Simulation summary

Formula; Symmetry; System; measured; Functional; Result
cubic PdHgPb; F-43m; compare: mixture; -; RPBE against the same mixture; energy in RPBE above the mixture of its competing phases 33 meV per atom
orthorhombic VW2B4; Immm; -; -; r²SCAN, from the optical spectrum; plasma energy of the free electrons 4.89 eV
orthorhombic HfAsTe; Immm; wavelength: 633, thickness: 10; -; r²SCAN+D4, for the best-conducting or the mean polarisation; energy of the lowest plasmon for the best-conducting or the mean polarisation 19.22 eV
NaBiP2Se6; Pc; -; -; DFT-r2SCAN; magnetic moment 0.00 μB per atom
Co3Al2Si4; P-3m1; -; -; r²SCAN, from the optical spectrum; plasma energy of the free electrons 5.76 eV
orthorhombic NaMgAlF6; Imma; -; -; DFT-r2SCAN; static dielectric constant 5.4
monoclinic AcCBr; C2/m; -; -; r²SCAN+rVV10; ratio of the second-greatest to the greatest of the three principal plasma energies 0.70
CuAu-ordered CuGaS2; P-4m2; -; CuGaS2 (chalcopyrite, I-42d): density 4.35 g/cm³; DFT-r2SCAN; "density 4.41 g/cm³; energy above competing phases 11 meV/atom"
Heusler Cu2HfAl; Fm-3m; -; -; DFT-r2SCAN; magnetic moment 0.00 μB per atom
orthorhombic LiSrCuI4; Pnma; -; -; r²SCAN+rVV10; "density 4.33 g/cm³; cohesive energy 3.14 eV/atom"
monoclinic CaMnZnP2; P2/m; -; -; DFT-r2SCAN; "density-of-states mass of the electrons 1.71 mₑ; electron mass in the lightest direction 0.27 mₑ; electron mass in the heaviest direction 4.05 mₑ; electrons' distance to the next band at their edge 0.71 eV; density-of-states mass of the holes 1.10 mₑ; hole mass in the lightest direction 0.54 mₑ"
Ti3SiC2 MAX phase; -; -; bulk modulus 190 GPa; PBEsol, Reuss's bound at 300 K; Reuss bulk modulus at 300 K by PBEsol 189.6 GPa